PBE+D3(BJ) run on PdNiTe4 (P2/m), strained +2.25% in shear between [010] and [100] finished: density of states within about 0.2 eV of the Fermi level = 0.483 states/eV per atom, energy relative to the unstrained cell = 1.325 meV/atom, shear stress = 0.811 GPa
PBE run on CrNi3Tl2Se4 (P-4m2), uniaxial [001] strain of +1% finished: density of states within about 0.2 eV of the Fermi level = 0.939 states/eV per atom, spin polarisation near the Fermi level = 41.62 %, largest spin moment on one atom = 2.785 μB